Computed values

| crystal | symmetry | case | method | remark | formation energy per atom [eV per atom] | measured |
|---|---|---|---|---|---|---|
| LiGe2C4 | Amm2 | - | PET-OMAD-S (machine-learned potential) | doubtful: it relaxed to a cell whose proportions differ from the given one's by over 8% | 0.6 | - |
| cubic GaSb₃N₄ | P4̄3m, cubic | - | PET-OMAD-S (machine-learned potential) | - | 0.6 | - |
| orthorhombic Hf₁₁VO₂₄ | Pmm2, orthorhombic | - | GGA-PBE | doubtful | -3.3 | - |
| trigonal AuAlTe₂ | P3̄m1, trigonal | - | DFT-LDA | - | -0.1 | - |
| tetragonal ZrHf₄N₅ | I4/mmm, tetragonal | - | PET-OMat-S (machine-learned potential) | - | -1.8 | - |
| tetragonal In₂AlSb₃ | I4̄m2, tetragonal | - | GGA-PBEsol | - | -0.1 | - |
| monoclinic Ga₂AlAs₃ | Cm, monoclinic | Cm order with 50% unlike pairs | r2SCAN meta-GGA | doubtful: it includes the strain energy of another functional's geometry | -0.5 | - |
| MgCdHg3S5 | Imm2 | - | GGA-PBEsol | - | -0.5 | - |
| tetragonal Sr₃HfTi₂O₉ | P4/mmm, tetragonal | - | GGA-PBE | - | -3.2 | - |
| orthorhombic BaPdS₂ | Imma, orthorhombic | - | r2SCAN meta-GGA | - | -1.2 | - |
| wurtzite-stannite Cu₂ZnGeS₄ | Pmn2₁, orthorhombic | - | PET-OMat-S (machine-learned potential) | - | -0.5 | - |
| monoclinic Ti₅Pt₃Si₈ | Pm, monoclinic | - | r2SCAN meta-GGA | - | -0.6 | - |
| trigonal InAl₃N₄ | P3m1, trigonal | - | RPBE | doubtful: it includes the strain energy of another functional's geometry | -0.9 | - |
| monoclinic Fe₄CoNi | Pm, monoclinic | - | GGA-PBEsol | - | 0.0 | - |
| orthorhombic VS₂ | Pnnm, orthorhombic | - | MACE-MPA-0 (machine-learned potential) | - | -0.8 | - |
| cubic CaMgPt₆O₈ | Pm3̄, cubic | - | GGA-PBE | - | -0.9 | - |
| trigonal CdNiO₂ | P3m1, trigonal | - | GGA-PBE | - | -0.7 | - |
| monoclinic Ge₂Sb₂Te₅ | Cm, monoclinic | - | r2SCAN meta-GGA | - | 0.0 | Ge2Sb2Te5 (layered tetradymite-like, P-3m1): formation enthalpy -96.16 kJ/mol (298 K, silver-saturated, extrapolated from 455-505 K, EMF of galvanic cells) |
| trigonal GaB₂P₃ | P3m1, trigonal | - | DFT-LDA | doubtful: it includes the strain energy of another functional's geometry | -0.2 | - |
| orthorhombic CaZn₂PBi | Pmmm, orthorhombic | - | GGA-PBEsol | - | -0.4 | - |
| trigonal SnTiSe₄ | P3̄m1, trigonal | - | PBE+D3(BJ) | - | -0.5 | - |
| In5Al2GaS8 | C2 | - | optB86b-vdW | doubtful: it includes the strain energy of another functional's geometry | -0.7 | - |
| monoclinic MgCoO₂ | P2₁/m, monoclinic | - | PBE+U | - | -2.1 | - |
| cubic Ca₃TaO₄ | Pm3̄m, cubic | - | GGA-PBE | doubtful: it includes the strain energy of another functional's geometry | -2.3 | - |
| CsCl-type CsBr | Pm3̄m, cubic | - | WC | - | -2.1 | formation enthalpy -97.5 kcal/mol (single crystal, 298 K) |
| orthorhombic HfWO₄ | Cmmm, orthorhombic | - | GGA-PBEsol | - | -2.6 | - |
| TiPd2Ir | Fm-3m | - | GGA-PBE | doubtful: it includes the strain energy of another functional's geometry | -0.2 | - |
| cubic PtIrGe | F4̄3m, cubic | - | DFT-LDA | doubtful: it includes the strain energy of another functional's geometry | -0.3 | - |
| trigonal BaGeCO | P3m1, trigonal | - | PW91 | - | -0.6 | - |
| orthorhombic TiReB | Fmmm, orthorhombic | - | GGA-PBE | - | -0.6 | - |
| cubic Cd₃GaN | Pm3̄m, cubic | - | AM05 | - | 0.4 | - |
| Zn3STe2 | P-3m1 | - | GGA-PBEsol | doubtful: it includes the strain energy of another functional's geometry | -0.2 | - |